crystal	space group	functional	remark	average electron effective mass [m_e]
Ag2SI4	I4/m	EV93	-	0.74
CsZnTlCl4	I4mm	GGA-PBEsol	-	0.73
Sr2In2Si2PN5	P1, No. 1	HLE17	-	0.34
CdInAsS	R3m, No. 160	mBJ	-	0.12
ordered Mg0.25Zn0.75Se0.75Te0.25	R3m, No. 160	GGA-PBEsol	-	0.11
Ga5NP4	R3m, No. 160	HISS	-	0.16
Cd2Zn2SSe3	Amm2	GGA-PBEsol	-	0.08
Rb3WO3F3	R3, No. 146	M11-L	doubtful	2.21